DFT results

Within G₀W₀@r2SCAN, Zn$_2$PdMg [I4/mmm] (start: r²SCAN) is found to have a quasiparticle renormalization factor Z at E$_F$ from G₀W₀ on top of r²SCAN of 0.74, a G0W0 band narrowing at the Fermi level (r2SCAN starting point) of -2 % and a G0W0 occupied bandwidth (r2SCAN starting point) of 9.73 eV.